DFT results

We ran AM05 on TaNi2In [Fm-3m, no. 225] (remark: doubtful: it includes the strain energy of another functional's geometry) and found that its E_f is -0.21 eV per atom.